First-principles data

Q: What does ωB97M-V/SMD//B3LYP-D4 give for transition state 2 of the aqueous-phase AlCl2(H2O)-AsH2 + HBr reaction (Al–As scission, cluster model of AlAs) (3 further explicit waters, etchant at 1 mol/L, its parts already together, direct path with no adduct; at this point: Al-Br forms and Al-As breaks)?
A: The IAO-derived charge of the aluminum center is 1.19 e, the charge of the departing As atom in the intrinsic atomic orbital basis is 0.10 e and the Wiberg bond order (WBO) of the forming aluminum–bromine bond is 0.12.